DFT results

Q: What does PET-OMat-S (machine-learned potential) give for AlInGaBAs₄ in Pm (at 3 GPa) (remark: without LO-TO splitting)?
A: The highest zone-center phonon frequency is 570 cm-1.

Task: estimate the DFT (PBEsol) result for PtAuAl₂ in Fm-3m (remark: without LO-TO splitting).
Answer: highest zone-center phonon frequency 267 cm-1